Computed values

monoclinic FeAsTe (P2₁/c), (001)-oriented surface, 11.2 Å film / EV93 / work function 4.2 eV
orthorhombic NiGe (Pnma), (010)-oriented surface, 3.4 Å film / DFT (PBEsol) / work function 4.9 eV
Ti₃Mo₂Zn, (101)-oriented film, about 9 Å thick ({310} on the underlying cubic axes), with V for the outermost Ti / vdW-DF-cx / work function 3.2 eV
orthorhombic LiLaGe₂ (Pnma), (001)-oriented surface, 21.5 Å film / DFT (r2SCAN) / work function 3.4 eV
tetragonal TiTaSb (I4/mmm), (100)-oriented surface, 6.0 Å film / hybrid DFT (HSE06) / work function 4.2 eV
orthorhombic TiSnS₃Se (Imm2), (110)-oriented surface, 5.0 Å film / r2SCAN+SOC / work function 5.1 eV
tetragonal Fe₂Pt (I4₁/amd), (001)-oriented surface, 16.9 Å film / EV93 / work function 4.2 eV
CuO2Br (R-3m), (11-20) surface, 9.4 Å film / DFT (r2SCAN) (remark: doubtful) / work function 6.0 eV
PdNi4, (110) film, about 9 Å thick ({100} on the underlying cubic axes), with Fe for the outermost Pd / DFT-LDA / work function 4.8 eV
tetragonal TaRuCu₂ (I4/mmm), (100)-oriented surface, 9.1 Å film / N12 / work function 4.2 eV
MgY₂Au, (110)-oriented film, about 8 Å thick, with Cu for the outermost Au / DFT (r2SCAN) / work function 3.6 eV
MnCu4S5 (I-4), (100) surface, 8.1 Å film / vdW-DF2 / work function 5.7 eV
tetragonal TiPd (P4/mmm), (110)-oriented surface, 15.8 Å film / HISS / work function 3.9 eV
FeSi, (110)-oriented film, about 14 Å thick, with Os for the outermost Fe / DFT (PBEsol) / work function 4.9 eV
trigonal MnSeTe (P3m1), free-standing 2D crystal, 1 layer / SCAN+rVV10 (remark: doubtful) / work function 4.8 eV
V2PtSi2 (P4/mbm), (100) surface, 9.3 Å film / DFT (PBEsol) / work function 4.2 eV